## Mo(110) (clean), band of the C-H stretch of CH3 bonded to three Mo (one mode per cell) at the reacting site after the step GaMe3 → GaMe2* + Me*, 1.1 nm² cell
rev-vdW-DF2 results
remark: the product may have lower forms
mean length of the stretching bonds: 1.117 Å

## ferroelectric orthorhombic hafnium dioxide, yttrium at the hafnium position complexed with tantalum at the hafnium position, charge -1, spin 1/2, about C1 symmetry, nucleus: Hf with 7 O at 2.04 to 2.24 Å, 3.47 Å from the atom with the most spin
DD-PBE0 on HSE06 geometries results
remark: the electron may be partly the host's own
net spin on the atom (in its Voronoi cell): 0.005 electrons